DFT results

SiO2/4H-SiC(11-20), Si atom (bonded to 2 O at 1.76 to 1.79 Å, 1 C at 1.81 Å and 1 Si at 2.31 Å; 2.6 Å from the defect's centre; 0.8 Å into the amorphous SiO2 from the interface) at Si on C's site (charge +2; 0.3 Å into the 4H-SiC from the interface) in a stack by r2SCAN ΔSCF on HSE06 geometries (remark: atoms' shifts narrowly missed their lab check; one small model of the interface; includes a wider rearrangement of the stack; atoms move off their sites; the frozen core made Si's shifts 12% too large in test molecules; includes this model's interface dipole; not converged with the cell's size) → Si 2p CLS vs. the mean BE inside defect-free 4H-SiC 2.15 eV